{"compound": "Cd3SSe5Zn3", "space_group": "P3m1, #156", "system": "S(Se)[0] (site 2 of 5), 36-atom cell, from the pure elements", "method": "PBEsol", "energy of formation [eV]": -0.3}
{"compound": "Se4TaW", "space_group": "P-6m2, #187", "system": "under +0.5% of biaxial strain in the (0001) plane", "method": "PBE+D3(BJ)", "lattice parameter along the a axis [Å]": 3.380, "cell length c [Å]": 12.51}